Computed values

compound & space group & functional & remark & enthalpy of mixing ΔH_mix from the C2 end members HgGa₂Se₂Te₂ and HgAl₂Se₂Te₂ [meV atom⁻¹] \\
\hline
HgAlGaSe2Te2 & C2 & GAM & doubtful: it includes the strain energy of another functional's geometry & -0.753 \\
Hg2AlGa3Se4Te4 & C2 & GAM & doubtful: it includes the strain energy of another functional's geometry & 0.218 \\
GaAl₃Hg₂Se₄Te₄ & C2 & GAM & doubtful: it includes the strain energy of another functional's geometry & -0.120 \\